Calculated properties

Zn on Ti's site in anatase TiO2 [I41/amd] (net spin 2 μB at charge +2 and 1 μB at charge +1) was studied in DFT-HSE06 (remark: the same atoms are lower as another defect; such values missed their lab check), where its PL band width W(0 K) for electron capture by the +2 state equals 0.65 eV. Within HSE06-D3(BJ)//r2SCAN+rVV10 with a ωB97M-V cluster correction, the etch step (*Si)GeCl3 → *SiCl + GeCl2(g) (GeCl2 leaving; once the site has reacted with 2 Cl2) on Si0.5Ge0.5(100)-(2×1), with one Cl on each dimer atom (at a site where one Ge atom starts bonded to Cl at 2.17, Cl at 2.17, Cl at 2.17, Si at 2.52 Å, 1.22 nm² cell) (remark: r2SCAN+rVV10 missed its lab check on barriers; includes the strain of a crowded layer; one random arrangement of the alloy) is found to have an activation energy E_a of 0.39 eV. An O atom (bonded to 3 In and 1 Zn at 1.95 to 2.28 Å) in amorphous In-Zn oxide (In:Zn = 2:1) (defect-free, quenched sample 3) was studied in LAK on r2SCAN geometries (remark: such values missed their lab check; a learned potential made the glass), where its nuclear quadrupole coupling constant C_Q of ¹⁷O equals -1.03 MHz. Si incorporated on the Y sublattice neighboring H at an interstitial site (Si(Y)–H(i)) in bixbyite yttria (charge +2, C1 symmetry, local vibrational mode: the 2nd highest of 7, a bend or wag of H across its bond to O) was studied in DFT-r2SCAN, where its harmonic vibrational wavenumber equals 958 1/cm and its ω_harm (¹⁶O→¹⁸O, one O at 0.99 Å from defect H) equals 955 1/cm. Within DFT-PBEsol, the band of the Ru-C stretch of CH bonded to two C and Ru (the higher in wavenumber of 2 such; 2 modes per cell) at the reacting site before the step O-H* + O-Ru(EtCp)* → (O)2Ru* + EtCpH (earlier: Ru(EtCp)(dmpd) binds at O-H and loses dmpd as Hdmpd; dmpd = 2,4-dimethylpentadienyl) on amorphous SiO2 with a surface OH density of 4.1 nm⁻² (cell area 1.5 nm²) (remark: one small patch, and a learned potential made the glass) is found to have a mean bond length ⟨r⟩ of the stretching bonds of 2.084 Å. an N dangling bond (backed by two Ga and one Al) with added F near the interface of Si3N4 on the polar faces of Al0.25Ga0.75N (1.1 Å into the Al0.25Ga0.75N from interface 2, the N face, (000-1), of Al0.25Ga0.75N against Si3N4) was studied in HISS (remark: one site in one model; shallow levels aren't counted; a lower structure may be missing; the passivant doesn't stay bonded at the defect; the defect moves or rebonds away from this site; the carrier is trapped on other atoms nearby), where its stable charge state at the VBM of Al0.25Ga0.75N equals 4 e and its most stable defect charge when the Fermi energy is at the bottom of the Al0.25Ga0.75N conduction band equals -2 e. the gas-phase abstraction Ru(C2H5)Cp(CO)2 + O → Ru(C2H4)Cp(CO)2 + OH was studied in transition-state theory with Eckart tunneling on ωB97M-V//ωB97X-D3(BJ) (remark: not checked against measurements), where its log10 of the fraction of collisions leading to reaction at 100 °C (high-pressure limit) equals -3.8, its log10 of the fraction of collisions leading to reaction at 200 °C (high-pressure limit) equals -3.7, its log10 of the fraction of collisions leading to reaction at 300 °C (high-pressure limit) equals -3.6 and its log10 of the fraction of collisions leading to reaction at 400 °C (high-pressure limit) equals -3.5. the reaction Al(EtCp)Cl* → Al(EtCp)* + Cl* on Al-terminated Ni2Al3(10-11) was studied in optB88-vdW//rev-vdW-DF2 (remark: the same calculation in rev-vdW-DF2 missed its lab check), where its E_a from the adsorbed reactant equals 0.20 eV. Within RPBE on rescaled rev-vdW-DF2 geometries, Sn in place of one Al atom 5.7 Å below the Al-terminated NiAl(100) surface (remark: the same calculation in rev-vdW-DF2 missed its lab check on pure metals; the clean slab may be magnetic) is found to have a substitutional defect formation energy with chemical potentials from solid α-Sn and solid Al of 1.75 eV. Within PBEsol (partly with r2SCAN force constants) + T-matrix and Boltzmann transport, Sc incorporated on the In sublattice (Sc(In)) in bixbyite indium(III) oxide [Ia-3, No. 206] (In(C2) site, q = +2, without phonon-carrier scattering, n_def = 1e20 cm⁻³) (remark: the same calculation in r2SCAN missed its lab check on dopants that give free carriers; the defect's scattering is probably a little low) is found to have a ⟨τ_ph-def⁻¹⟩ at 0.5 THz of 0.054 ns⁻¹, a ⟨τ_ph-def⁻¹⟩ at 1 THz of 0.79 ns⁻¹, a ⟨τ_ph-def⁻¹⟩ at 1.5 THz of 3.7 ns⁻¹, a ⟨τ_ph-def⁻¹⟩ at 2 THz of 13 ns⁻¹, a ⟨τ_ph-def⁻¹⟩ at 3 THz of 72 ns⁻¹ and a ⟨τ_ph-def⁻¹⟩ at 4 THz of 78 ns⁻¹. Within HSE06 on r2SCAN geometries, an O atom (neighbours Ga at 1.81 Å (which has 4 O), Zn at 1.88 Å (4 O), In at 2.15 Å (5 O); 3.6 Å from the defect) at an O vacancy (charge 0; the missing O was bonded to 2 In and 1 Ga; nearest metals In at 1.7 Å, Ga at 1.8 Å, In at 2.6 Å, Zn at 3.7 Å and Ga at 3.8 Å) in amorphous mixed oxide of indium, gallium and zinc in the atomic proportions 10:1:1 (remark: such values missed their lab check; a learned potential made the glass) is found to have a nuclear quadrupole coupling constant C_Q of ¹⁷O of 5.04 MHz and a quadrupolar asymmetry parameter η_Q of 0.39. Within r2SCAN+rVV10, calcium- and silicon-codoped wurtzite AlN, with 16.7% and 16.7% of cation sites occupied, respectively ((0001) layer, 0% biaxial strain, one quasi-random Al32Ca8Si8N48 structure, lowest polarization-inversion path found with no constraint on the path, 48 formula units) (remark: not checked against measurements) is found to have a polarization switching barrier of 64.9 meV per formula unit. Within r2SCAN+rVV10, the band of the Si-N stretch of NH2 bonded to Hf and Si (4 modes per cell) at the reacting site after the step N-H* + Hf(OMe)4 → N-Hf(OMe)3* + MeOH on β-Si3N4(0001) with 6.0 NH2/nm² and 6.0 NH/nm² (cell area 1.5 nm²) (remark: such values missed their lab check in r2SCAN+rVV10; the product may have lower forms) is found to have an intensity-weighted centroid of the harmonic frequencies of 822 1/cm and a harmonic frequency of the deuterated isotopologue (D replacing H) of 801 1/cm. Within rev-vdW-DF2, the reaction SiH4* + I* → SiH3* + HI* on Si-terminated TaSi2(10-12) precovered with 6.5 I per nm² (1.53 nm² cell) (remark: not checked against measurements; the surface itself rearranges; an adsorbed state may be short-lived; the layer rearranges into a higher form than its reference, and a lower one may exist; the search may have missed a lower arrangement of the layer) is found to have an energy of reaction with all species adsorbed separately of 0.69 eV. Within r2SCAN+rVV10, the reaction Sr(OCH3)* + F* + Si(CH3)3(OCH3)(g) → Sr(OCH3)2* + SiF(CH3)3(g) at a top Sr atom (originally bonded to 7 F) on SrF2(111) (1.29 nm² cell) (remark: not checked against measurements) is found to have a reaction energy of ligand uptake of 0.33 eV. Within HSE06 on r2SCAN geometries, an O atom (bonded to 2 Ga and 1 Zn; 2.91 Å from the defect) at an O vacancy holding one H (charge -1; as H on metal; the missing O was bonded to 2 Ga and 1 Zn; nearest metals Ga at 1.8 Å, Ga at 1.9 Å, Ga at 3.1 Å, Ga at 3.1 Å and Zn at 3.3 Å) in amorphous Ga-Zn-O with Ga:Zn = 2:1 (remark: such values missed their lab check; a learned potential made the glass; metals trap two of the electrons) is found to have a nuclear quadrupole coupling constant C_Q of ¹⁷O of 3.12 MHz. an extra Re atom in amorphous Cu50Zr50 (relaxed from the largest voids, mean over sites) was studied in DFT-r2SCAN (remark: this method missed its lab check; a learned potential made the glass; single hops understate the barrier to diffusion), where its minimum single-hop barrier equals 0.82 eV. Within r2SCAN molecular dynamics, the recoil ejection of Si from the surface of Si(111), with one F on each top Si atom (kick along the outward normal to the Si atom, which has 4 Si-Si bonds to the surface and lies 2.36 Å below the highest atom, 1.15 nm² cell at 0 K, one trajectory after a recoil of 13.01 eV) is found to have a potential energy change ΔV at 5.8 fs along the trajectory of 1.26 eV, a potential energy change ΔV at 12.03 fs along the trajectory of 3.08 eV, a potential energy change ΔV at 17.71 fs along the trajectory of 4.61 eV, a potential energy change ΔV at 25.49 fs along the trajectory of 6.29 eV, a potential energy change ΔV at 34.48 fs along the trajectory of 7.10 eV and a potential energy change ΔV at 42.85 fs along the trajectory of 7.67 eV. An O atom (bonded to 2 Hf at 2.08 to 2.10 Å and 2 Mo at 2.15 to 2.23 Å; 2.9 Å from the defect's centre; 1.8 Å into the monoclinic HfO2(010) from the electrode's outer plane) at N on O's site (1.4 Å outside the electrode's outer plane) in a stack of monoclinic HfO2(010) between Mo(110) electrodes was studied in PBEsol ΔSCF on r2SCAN geometries (remark: atoms' shifts narrowly missed their lab check; one small model of the interface; the oxide's binding energies are probably too high), where its O 1s CEBE (zero at E_F, scale calibrated to one measured line) equals 531.08 eV. Within r2SCAN+rVV10, polar Pca2₁ Hf0.5Zr0.5O2 with cation-site fractions of 3.12% Ba and 6.25% Ta (stress-free, one Zr15Hf14Ta2BaO64 SQS, monodomain, 1 = long axis, 3 = polarization direction with fluorite as the nonpolar reference) (remark: not checked against measurements) is found to have a stress-form piezoelectric constant (e33) of -1.59 C/m², a stress-form piezoelectric constant (e31) of -1.88 C/m², a stress-form piezoelectric constant (e32) of -1.71 C/m², a stress-form piezoelectric constant (e15) of -0.22 C/m² and a stress-form piezoelectric constant (e24) of 0.79 C/m². Ta at an interstitial site (Ta(i)) in 4H-silicon carbide [P63mc, No. 186] (4H polytype, charge +2, spin 1/2, about Cs symmetry, nucleus: C with 3 Si at 1.84 to 1.93 Å and 1 Ta at 2.03 Å, 2.03 Å from the atom with the most spin) was studied in r2SCAN on HSE06 geometries, where its net unpaired spin inside the atomic Voronoi polyhedron equals 0.083 electrons. As incorporated on the O sublattice (As(O)) in rutile tin dioxide [P42/mnm, No. 136] (orientationally averaged, 1×10²⁰ cm⁻³ defects in the +3 charge state, As displaced on relaxation into an interstitial–vacancy-like pair, without phonon–carrier scattering) was studied in HSE06 (partly with r2SCAN force constants) + T-matrix and Boltzmann transport (remark: the same calculation in r2SCAN missed its lab check on dopants that give free carriers; the defect's scattering is probably a little low), where its phonon thermal conductivity at 300 K with mean free paths limited to 20 nm by boundary scattering equals 8.01 W/m·K, its phonon thermal conductivity at 300 K with mean free paths limited to 100 nm by boundary scattering equals 11.7 W/m·K and its phonon thermal conductivity at 300 K with mean free paths limited to 1000 nm by boundary scattering equals 16.2 W/m·K. Within optB88-vdW//rev-vdW-DF2, the reaction AlCpCl2* → AlCpCl* + Cl* on Al/Cu-terminated η2-CuAl(001) (axes b < c < a) (remark: this method puts whole depositions too far uphill) is found to have an energy of reaction with all species adsorbed separately of 0.41 eV. Within LAK on r2SCAN geometries, a Zn atom (with a share of the trapped electrons; neighbours O at 1.95, 1.95 and 2.02 Å; nearest metal Ga at 2.51 Å; 1.42 Å from the defect) at an O vacancy (charge 0; the missing O was bonded to 1 Ga and 3 Zn; nearest metals Zn at 1.4 Å, Ga at 1.7 Å, Zn at 1.9 Å, Zn at 2.4 Å and Zn at 3.4 Å) in amorphous Ga-Zn-O with Ga:Zn = 1:2 (remark: such values missed their lab check; a learned potential made the glass) is found to have a ⁶⁷Zn quadrupole coupling constant (C_Q) of 17.6 MHz and a quadrupolar asymmetry parameter η_Q of 0.32.